Computed values

Neutral antisite Rh on the Ge sublattice (RhGe) (site 3 of 3) in tetragonal Ge4 Pd1 Rh3 Sr2 (P-4m2) (30 atoms per supercell) was studied in HSE06, where its DOS within ~0.4 eV of E_F equals 0.457 states/eV per atom.